Crystal, System, Theory, Remark, Relative energy ΔE with respect to the lowest-energy configuration of site symmetry 3m [eV], Mean nearest-neighbour distance of nitrogen [Å], Distance of N from the ideal lattice position [Å]
heavily doped Si (Fd-3m) with N substituting for 0.463% of the host atoms (2.3×10²⁰ cm⁻³), "periodic array of neutral dopants, at the undoped r2SCAN lattice, a competing form, site symmetry -43m", r²SCAN, not checked against measurements, 0.25, 2.032, 0.00